First-principles data

When the (1 0 1) surface plane of YbPd<sub>2</sub>Ge<sub>2</sub> (I4/mmm) (terminated by half a plane of Yb, with Pd beneath) is calculated with r²SCAN, the work function Φ is 3.53 eV.
When the (1 0 0) surface plane of BaAl<sub>4</sub>O<sub>7</sub> (Pmn2<sub>1</sub>) (terminated by half a plane of BaO, with Al beneath, from the bulk band edges) is calculated with r²SCAN, the conduction band minimum below the vacuum level is 0.97 eV.
We ran r²SCAN on the (1 1 0) surface plane of NiIr<sub>2</sub> (Immm) (NiIr<sub>2</sub>-terminated, with NiIr<sub>2</sub> beneath) and found that its E<sub>surf</sub> is 2.32 J/m^2.
When antisite Se on the Zn sublattice (Se<sub>Zn</sub>) in CdZnSe<sub>2</sub> (P3m1) is calculated with r²SCAN+rVV10 with HSE06 band edges (remark: further charges may be stable), the ε(+/0) − E<sub>v</sub> is 0.24 eV, the E<sub>c</sub> − ε(+/0) is 1.52 eV, the ε(0/2−) − E<sub>v</sub> is 1.41 eV and the E<sub>c</sub> − ε(0/2−) is 0.35 eV.
When the (1 1 -1) surface plane of PbBiVO<sub>5</sub> (C2/m) (Pb-terminated, with O beneath, from the bulk band edges) is calculated with r²SCAN, the conduction band minimum below the vacuum level is 2.34 eV.
We ran DD-RSH-CAM on Pb on Bi's site in skippenite (Bi2TeSe2) (R-3m) and found that its ε(0/−) − E<sub>v</sub> is 0.00 eV and its E<sub>c</sub> − ε(0/−) is 1.08 eV.
We ran r²SCAN with HSE06 band edges on Ga replacing Ge (Ga<sub>Ge</sub>) in low-temperature Ru<sub>2</sub>Ge<sub>3</sub> (8d site (0.17, 0.07, 0.59), growth conditions most favorable to the defect) and found that its ΔH<sub>f</sub> (E<sub>F</sub> = E<sub>VBM</sub> + E<sub>g</sub>/2) is -0.26 eV.
When Al replacing Hf (Al<sub>Hf</sub>) in Hf<sub>7</sub>TiO<sub>16</sub> (P1) (Wyckoff position 1a (0.01, 0.52, 0.06)) is calculated with r²SCAN with HSE06 band edges (remark: further charges may be stable), the ε(+/−) − E<sub>v</sub> is 0.99 eV and the E<sub>c</sub> − ε(+/−) is 3.76 eV.
We ran HSE on Zr on Zn's site in wurtsalt ZnZrN2 (P3m1) (remark: further charges may be stable) and found that its ε(2+/+) − E<sub>v</sub> is 2.67 eV and its E<sub>c</sub> − ε(2+/+) is 0.54 eV.
When Cl on O's site in Y2Mo3O12 (Pba2) (site 4c at 0.18 0.37 0.64, in the growth that favours it most) is calculated with r²SCAN with HSE06 band edges, the ΔH<sub>f</sub> (E<sub>F</sub> = E<sub>VBM</sub> + E<sub>g</sub>/2) is 0.49 eV.
We ran r²SCAN with HSE06 band edges on an O vacancy (V<sub>O</sub>) in Y<sub>6</sub>WO<sub>12</sub> (R-3) (Wyckoff position 18f (0.03, 0.22, 0.4)) (remark: further charges may be stable) and found that its ε(2+/+) − E<sub>v</sub> is 3.48 eV and its E<sub>c</sub> − ε(2+/+) is 1.05 eV.
When a randomly mixed alloy of Sc<sub>x</sub>Zr<sub>1−x</sub>Si (x = 0.5) (Cmcm) is calculated with r²SCAN, the formation energy from the elements is -0.92 eV/atom.